compound; symmetry; system; theory; remark; result
Ta2Ni3Zn; P63/mmc; (10-10) surface, 8.4 Å film; HSE06; -; density of electronic states g(E) within roughly 0.2 eV on either side of the Fermi level 0.617 states/eV per atom
Pd₄AuCu; -; (110) surface slab, ~12 Å thick, outermost Au replaced by Li; optPBE-vdW; -; density of electronic states g(E) within roughly 0.2 eV on either side of the Fermi level 1.265 states/eV per atom
ReFeP(010) slab; Pnma; film 5.6 angstroms in thickness; PBEsol; -; "density of electronic states g(E) within roughly 0.2 eV on either side of the Fermi level 0.983 states/eV per atom; spin polarization ratio near the Fermi energy -11.38 %; maximum local spin moment 1.389 μ_B"
AgZnGa; -; (11-20) surface slab, ~9 Å thick, outermost Ag replaced by Au; HSE06; doubtful; density of electronic states g(E) within roughly 0.2 eV on either side of the Fermi level 0.236 states/eV per atom
Y4Sc3; I4/mmm; (101) surface, 3.4 Å film; r2SCAN; -; density of electronic states g(E) within roughly 0.2 eV on either side of the Fermi level 3.112 states/eV per atom
La₃Rh₂AgIn₃; P-62m; -; r2SCAN+rVV10; -; density of electronic states g(E) within roughly 0.2 eV on either side of the Fermi level 0.691 states/eV per atom
CoPtCu(100) slab; I4mm; film 6.7 angstroms in thickness; r2SCAN; -; "density of electronic states g(E) within roughly 0.2 eV on either side of the Fermi level 0.585 states/eV per atom; spin polarization ratio near the Fermi energy -39.58 %; maximum local spin moment 2.172 μ_B"
La2GaTe; R-3m; (11-20) surface, 8.6 Å film; r2SCAN; -; density of electronic states g(E) within roughly 0.2 eV on either side of the Fermi level 0.705 states/eV per atom